DFT results

rev-vdW-DF2 predicts that Al(CH$_{3}$)$_{2}$Cl adsorbed on Al-terminated θ-CuAl$_{2}$(001) precovered with 2.2 dmap per nm² (1.83 nm² cell, dmap: 1-dimethylamino-2-propoxide) (remark: the surface itself rearranges) has a r$_{max}$(Al–C), adsorbate-internal bonds of 1.98 Å and an adsorbate Al–Cl bond length of 2.19 Å.